Simulation summary

crystal	theory	result
cubic Li(100) on a cubic Ir(100) substrate, coincidence cell 4	r2SCAN+rVV10	work of separation 3.89 J/m2; shortest film–substrate distance 2.59 angstrom; work function difference (film minus the substrate) -2.67 eV
tetragonal CsAuCl₃(100) on a trigonal Te(10-10) substrate	r2SCAN+rVV10	work of separation 0.222 J/m2; shortest film–substrate distance 3.26 angstrom; interfacial dipole shift 0.736 eV